Calculations on monoclinic MgCdTi2N4 in Pc with PBEsol yield an electron effective mass of 1.19 m_e.
Calculations on a freestanding sheet of rhombohedral InGeTe3 in R-3 (2 layers) with HSE06+D3 (remark: doubtful) yield an electron effective mass of 0.11 m_e.
With HSE12, we obtain for Mg3Te2Se in Immm (remark: doubtful) an electron effective mass of 0.24 m_e.
Calculations on rhombohedral BaSrSbI in R3m with MS1 yield an electron effective mass of 0.43 m_e.
Calculations on monoclinic In2Se3S2 in Cm with LDA yield an electron effective mass of 0.19 m_e.
With TM, we obtain for tetragonal KNaTl2Cl8 in I-4 an electron effective mass of 0.54 m_e.
Calculations on CaMgTe2Mo2O12 in P-4 with rev-vdW-DF2 yield an electron effective mass of 1.63 m_e.
With r2SCAN, we obtain for orthorhombic MgVO3 in Cmcm an electron effective mass of 2.34 m_e.
Calculations on monoclinic Mg2SnGeN4 in Pc with r2SCAN yield an electron effective mass of 0.22 m_e.
With r2SCAN+D3(BJ), we obtain for rhombohedral ZrSHBr in R3m an electron effective mass of 0.92 m_e.
With PBEsol, we obtain for Li6P2Te7Se in Pm an electron effective mass of 0.58 m_e.
Calculations on monoclinic SnSi5Ge8 in Cm with PBEsol (remark: doubtful: the gap is so narrow that the bands may be inverted) yield an electron effective mass of 0.23 m_e.
Calculations on monoclinic SnPtS3Se in Cm with HISS+SOC (remark: doubtful) yield an electron effective mass of 0.72 m_e.
Calculations on cubic B4As3P in P-43m with WC yield an electron effective mass of 0.30 m_e.
Calculations on rhombohedral Na4InRh3Se8 in R-3m with MGGAC yield an electron effective mass of 0.41 m_e.
With GLLB-SC, we obtain for ZrSe2I2 in P-1 an electron effective mass of 1.78 m_e.
Calculations on rhombohedral Na2TaNbO6 in R3 with LDA yield an electron effective mass of 0.62 m_e.
With r2SCAN+D3(BJ), we obtain for a freestanding sheet of triclinic HgHI in P1 (2 layers) an electron effective mass of 0.34 m_e.
Calculations on orthorhombic Ca2CdSbBi in Cmc21 with r2SCAN yield an electron effective mass of 0.30 m_e.
With HISS, we obtain for orthorhombic ScIn3GaN5 in Imm2 an electron effective mass of 0.20 m_e.
Calculations on orthorhombic Ba2Sr2PBr5 in Immm with PBEsol yield an electron effective mass of 0.48 m_e.
Calculations on ScGaAl2N4 in Pm with PBEsol yield an electron effective mass of 0.28 m_e.
Calculations on trigonal BeTlSbCl6 in P3 with rVV10 yield an electron effective mass of 1.29 m_e.
With r2SCAN+D3(BJ), we obtain for a freestanding sheet of monoclinic Zr4S7Se in Cm (3 layers) an electron effective mass of 0.52 m_e.